Simulation summary

formula & space group & system & method & surface energy [J/m2] \\
\hline
Zr$_{5}$Fe$_{4}$Co & P4/mmm & (110) slab, 6.6 Å film & r2SCAN meta-GGA & 1.91 \\